According to PBEsol, Ir substituting for Rh in Li4RhH4 (I4/m) (1 in 4) has a ΔE_sub of 0.10 eV. According to PBE, a Sc-for-In substitution in ordered In0.5Al0.5N (P3m1, #156) (1-in-9 replacement) has a ΔE_sub of -3.62 eV. At the PET-OMAD-S (machine-learned potential) level, a Sb-for-Ge substitution in ordered Ge0.125Si0.875 (Pmm2, #25) (1-in-4 replacement) shows a ΔE_sub of 0.84 eV. At the PBEsol+D3(BJ) level, Al substituting for Zn (site 3 of 3) in MgZnO2 (Amm2) (1 in 6) (remark: doubtful: it includes the strain energy of another functional's geometry) shows a ΔE_sub of -1.28 eV. At the AM05 level, a P-for-Ge substitution (next to 1 Ge and 3 Sn) in Ge3Si2Sn (P3m1, #156) (1-in-12 replacement) (remark: doubtful: it includes the strain energy of another functional's geometry) shows a ΔE_sub of 0.08 eV. At the PBE+D3 level, a S-for-As substitution (site 3 of 3) in ordered AlAs0.5Sb0.5 (P1, #1) (1-in-6 replacement) (remark: doubtful: it includes the strain energy of another functional's geometry) shows a ΔE_sub of 0.13 eV. According to PBEsol, a C-for-N substitution in AsIn2N (P3m1, #156) (1-in-9 replacement) has a ΔE_sub of 1.53 eV. According to PBE+D3, a Zn-for-In substitution in AsBiGaIn (R3m, #160) (1-in-7 replacement) (remark: doubtful: it includes the strain energy of another functional's geometry) has a ΔE_sub of 0.29 eV. At the r2SCAN+rVV10 level, a W-for-Sb substitution in rosiaite-type lead metaantimonate (1-in-12 replacement) shows a ΔE_sub of -1.60 eV. At the PBE level, As substituting for Si (site 3 of 4) in SnGe2Si2 (Cm) (1 in 12) (remark: doubtful) shows a ΔE_sub of 0.02 eV. At the PBE+D4 level, a Hg-for-Ag substitution (next to 3 Br and 3 Cl) in Ag3Br2Cl (P-3m1, #164) (1-in-12 replacement) (remark: doubtful: it includes the strain energy of another functional's geometry) shows a ΔE_sub of 0.50 eV. At the LDA level, a Sb-for-S substitution (site 1 of 2) in ordered InSe0.5S0.5 (R3m, #160) (1-in-8 replacement) shows a ΔE_sub of 2.13 eV. At the PBE+D3(BJ) level, a Bi-for-Te substitution (site 1 of 4) in MoS2Te2W (P3m1, #156) (1-in-12 replacement) shows a ΔE_sub of 1.29 eV. At the PBE level, Zn substituting for Pd in Co2PtPdSi2 (P-4m2) (1 in 4) shows a ΔE_sub of 0.63 eV. According to PBEsol, an As-for-N substitution (next to 1 Al and 3 Ga) in ordered Ga0.5Al0.5N (Pmn2_1, #31) (1-in-16 replacement) has a ΔE_sub of 3.83 eV. According to PET-OMAD-S+D3(BJ) (machine-learned potential), a Zn-for-In substitution (site 1 of 2) in γ-indium monoselenide (1-in-14 replacement) has a ΔE_sub of 0.27 eV. At the MACE-MPA-0 (machine-learned potential) level, an Al-for-Sn substitution in ordered Sn0.375Si0.125Ge0.5 (P-43m, #215) (1-in-12 replacement) shows a ΔE_sub of -0.07 eV. At the PET-MAD-S 1.6 (machine-learned potential) level, a S-for-Cl substitution in Cl6Rb2Sb (Fm-3m, #225) (1-in-24 replacement) shows a ΔE_sub of 1.56 eV. At the MACE-MPA-0 (machine-learned potential) level, Ba substituting for K in KNO3 (R3m) (1 in 7) shows a ΔE_sub of -2.19 eV. At the PBE level, a Zn-for-Ga substitution in AsGaInSb (Pmm2, #25) (1-in-8 replacement) (remark: doubtful) shows a ΔE_sub of 0.33 eV. At the SevenNet-0 (machine-learned potential) level, Al substituting for Ge in Ge3Si3N8 (P-6) (1 in 6) shows a ΔE_sub of -1.53 eV. According to SCAN, Ge substituting for N in Si2N2O (Cmc21) (1 in 16) (remark: doubtful: it includes the strain energy of another functional's geometry) has a ΔE_sub of 7.39 eV. At the PBE level, a Ge-for-Sn substitution in HfO8Si2Sn (I-4m2, #119) (1-in-4 replacement) shows a ΔE_sub of 1.73 eV. At the PET-OMAD-S (machine-learned potential) level, a Si-for-Al substitution (site 1 of 3) in ordered In0.5Al1.5O3 (R3, #146) (1-in-12 replacement) shows a ΔE_sub of 1.82 eV.